DFT results

| Compound | Symmetry | Functional | Bulk modulus [GPa] |
|---|---|---|---|
| KU2S2F4 | I4/mmm | r²SCAN | 78 |
| AsPt₄Te₃ | R-3m | r²SCAN | 36 |
| Ti13W2O32 | C2 | r2SCAN+rVV10 | 140 |
| Ag₂S₂SeSn | Cmc2₁ | r2SCAN+rVV10 | 53 |
| Br₄Re | C2/m | r2SCAN+rVV10 | 22 |
| LaI2Br | Cmcm | r2SCAN+rVV10 | 15 |
| AsBaFSr | P-1 | r²SCAN | 31 |
| BBaC₂La₂O | Cmcm | r²SCAN | 93 |
| V3Mn4Al | Pmmm | r²SCAN | 99 |
| Li₂O₁₀UW₂ | P-1 | r²SCAN | 31 |
| ZnFe7O12 | P-1 | r2SCAN+U | 203 |
| Gd₄IrTe₃ | P2₁/m | r2SCAN+rVV10 | 54 |
| N₂ScTi | R-3m | r²SCAN | 254 |
| RbTi5O8 | Cm | r²SCAN | 105 |
| AuTe₂Y | Cm | r2SCAN+rVV10 | 41 |
| GaInN₂ | P-42₁m | r²SCAN | 165 |